DFT results

CsKFe2S4 (C2) | r2SCAN + spin-orbit coupling | anisotropy constant K 0.0002 MJ/m³ | magnetic anisotropy ΔE 0.0001 meV per magnetic atom
Cu2NiMn (I4/mmm) | r2SCAN + spin-orbit coupling | anisotropy constant K -0.17 MJ/m³ | magnetic anisotropy ΔE -0.050 meV per magnetic atom
PtRhNi4 (P4/mmm) | r2SCAN + spin-orbit coupling | anisotropy constant K 0.92 MJ/m³ | magnetic anisotropy ΔE 0.083 meV per magnetic atom | μ₀H_K 3.2 T | magnetic hardness parameter √(K/(μ₀M_s²)) 1.49 | upper bound on (BH)_max 104 kJ/m³
Gd2PoS2 (P-3m1) | r2SCAN + spin-orbit coupling | anisotropy constant K 0.22 MJ/m³ | magnetic anisotropy ΔE 0.096 meV per magnetic atom